{"formula": "Mo2Zr2CN", "sg": "I-4m2", "xc": "r2SCAN meta-GGA", "lowest q = 0 optical phonon frequency ν_opt (minus sign if imaginary) [cm^-1]": 114.7}